First-principles data

| Formula | Symmetry | Theory | Result |
|---|---|---|---|
| RhTaO4 | I41md | HSE06 | computed E_gap 2.74 eV |
| monoclinic LuBi3O6 | No. 13 | r2SCAN | V/N 16.9 Å³ per atom |
| monoclinic TlCu3S2 | No. 12 | AMSET without the carriers' screening of phonons (r2SCAN's bands fitted to HSE06's, with spin-orbit coupling) | relative contribution of polar optical phonons to hole scattering in the pure crystal at 900 K 98 %; p-type power factor anisotropy at 900 K (AMSET, best-axis peak over worst-axis value at the same doping) 18.0; p-type PF_max (AMSET, best axis, 900 K) 14.6 μW/(cm K²); p-type conductivity at p = 10¹⁹ cm⁻³ and 900 K (AMSET) 5 S/cm; hole drift mobility μ computed using AMSET at a carrier density of 10¹⁹ cm⁻³ and 900 K 3 cm²/(V s) |
| rhombohedral Na3PdC2 | No. 166 | vdW-DF-cx | computed E_gap 0.00 eV |